DFT results

Calculations on Al₄Sb₃As [P-43m] with WC yield a hole mass (harmonic mean over directions) of 0.160 m_e. Calculations on Ge₃Sn₃N₈ [P-6] with DFT-PBE (remark: doubtful) yield a hole mass (harmonic mean over directions) of 1.918 m_e. Calculations on Hf₂SrBaO₆ [Cmmm] with PBEsol+U yield a hole mass (harmonic mean over directions) of 1.245 m_e, a shear modulus (Hill average) of 100.4 GPa, a Young's modulus (Hill average) of 249.5 GPa, a highest zone-centre vibration of the computed cell of 787.8 cm⁻¹, a Poisson's ratio (Hill average) of 0.243 and a longitudinal speed of sound in a polycrystal of 6.066 km/s. Calculations on ZrHfSr₂O₆ [I4/m] with DFT-PBEsol (remark: doubtful) yield a hole mass (harmonic mean over directions) of 2.723 m_e. With DFT-PBE, we obtain for a nanosheet of 2H-WSSe (layer count 3) (remark: doubtful: the gap is so narrow that the bands may be inverted) a hole mass (harmonic mean over directions) of 1.133 m_e. With DFT-PBE, we obtain for Al₆Sb₅As [P31m] a hole mass (harmonic mean over directions) of 0.225 m_e. Calculations on Sb2Te3 [Pnma] with PBE+D3(BJ) yield a hole mass (harmonic mean over directions) of 1.128 m_e. When Sb2Te3 (trigonal, R-3m) is measured, the hole mass is 0.34 m_e (density-of-states). With revPBE+D3(BJ), we obtain for a sheet of In3Ga3Se4Te2 [Cm] (1 layer) a hole mass (harmonic mean over directions) of 0.278 m_e. With LDA+SOC, we obtain for CsKGe2I6 [R3m] a hole mass (harmonic mean over directions) of 0.203 m_e. Calculations on Li3VO4 [Pmn21] with PBE+U (remark: doubtful) yield a hole mass (harmonic mean over directions) of 2.748 m_e. Calculations on Al₃In₂As₂P₃ [Cm] with DFT-PBEsol yield a hole mass (harmonic mean over directions) of 0.381 m_e and an energy of mixing from In2Al3P5 and In2Al3As5 in the Imm2 structure of 2.975 meV/atom. Calculations on a sheet of 1T-HfS2 [P-3m1] (2 layers) with DFT-PBE yield a hole mass (harmonic mean over directions) of 0.259 m_e. Calculations on Zn5S2Te3 [R3m] with AM05 yield a hole mass (harmonic mean over directions) of 0.218 m_e. Calculations on a nanosheet of α-SnSe [Pnma] (layer count 2) with rev-vdW-DF2 (remark: doubtful) yield a hole mass (harmonic mean over directions) of 0.193 m_e. With DFT-r2SCAN, we obtain for PbSnSi₂O₈ [Pm] a hole mass (harmonic mean over directions) of 2.060 m_e. With DFT-PBE, we obtain for Al₃GaMg₂O₈ [R-3m] (remark: doubtful) a hole mass (harmonic mean over directions) of 2.340 m_e. With r²SCAN+D3(BJ), we obtain for Mg3ICl5 [P31m] (remark: doubtful) a hole mass (harmonic mean over directions) of 2.179 m_e. With DFT-PBEsol, we obtain for Ca2TiSnO6 [R3] (remark: doubtful) a hole mass (harmonic mean over directions) of 2.360 m_e. With PBE+D3(BJ), we obtain for a nanosheet of MoWS₃Se [Cm] (layer count 2) a hole mass (harmonic mean over directions) of 1.095 m_e. With r²SCAN+SOC, we obtain for GaInSe₂ [R3m] a hole mass (harmonic mean over directions) of 0.199 m_e. Calculations on TiHfSr₂O₆ [I4/m] with SCAN (remark: doubtful) yield a hole mass (harmonic mean over directions) of 1.761 m_e. Calculations on AlGaScYN₄ [P2/m] with DFT-PBE yield a hole mass (harmonic mean over directions) of 0.251 m_e, a shear modulus (Hill average) of 115.0 GPa and a Young's modulus (Hill average) of 279.0 GPa. With DFT-PBEsol, we obtain for Ge4SnSiN8 [Pm] (remark: doubtful) a hole mass (harmonic mean over directions) of 3.054 m_e. With DFT-PBEsol, we obtain for Al₆GaYIn₄N₁₂ [P1] (remark: doubtful) a hole mass (harmonic mean over directions) of 1.721 m_e. With PBE+D3(BJ), we obtain for CdLi₂Na₄Cl₈ [I4/mmm] (remark: doubtful) a hole mass (harmonic mean over directions) of 2.101 m_e. With DFT-PBEsol, we obtain for Ti₂SrBaO₆ [Fm-3m] (remark: doubtful) a hole mass (harmonic mean over directions) of 1.126 m_e. Calculations on InTl₂SbS₄ [I-42m] with AM05 yield a hole mass (harmonic mean over directions) of 0.507 m_e. With DFT-PBE, we obtain for WMoSe3Te [Pmc21] a hole mass (harmonic mean over directions) of 1.028 m_e. With rSCAN, we obtain for TaLuO₄ [C2/m] (remark: doubtful) a hole mass (harmonic mean over directions) of 6.555 m_e. With DFT-r2SCAN, we obtain for a nanosheet of 3R-MoSSe (layer count 3) a hole mass (harmonic mean over directions) of 0.935 m_e. Calculations on ZnCd₄S₃Se₂ [Imm2] with GLLB-SC yield a hole mass (harmonic mean over directions) of 0.385 m_e. Calculations on In₇AlO₁₂ [P1] with DFT-PBEsol (remark: doubtful) yield a hole mass (harmonic mean over directions) of 2.535 m_e.